r2SCAN-D4//ωB97X-D3(BJ) run on gas-phase electron-impact dissociative ionization OCH₂CF₃ + e⁻ → O⁺ + CF₃CH₂ + 2e⁻, parent molecule: 2,2,2-trifluoroethoxyl radical (remark: not checked against measurements) finished: thermochemical threshold energy at 0 K = 17.59 eV
PBE0-D3(BJ)//ωB97X-D3(BJ) run on dissociative electron ionisation of isolated Ge(NH₂) (products: Ge, NH₂⁺, 2 e⁻) (remark: not checked against measurements; an atom's spin-orbit lowering may be too small) finished: thermochemical threshold energy at 0 K = 14.70 eV
r2SCAN-D4//ωB97X-D3(BJ) run on gas-phase dissociative electron attachment e⁻ + AlEt3 → AlEt2 + C2H5⁻ (remark: not checked against measurements) finished: thermochemical threshold energy at 0 K = 3.40 eV
PBE0-D3(BJ)//ωB97X-D3(BJ) run on gas-phase ion-pair formation e⁻ + ZnEt(NHtBu) → ZnEt⁻ + NHtBu⁺ (rearranged) + e⁻ (remark: not checked against measurements) finished: thermochemical threshold energy at 0 K = 7.39 eV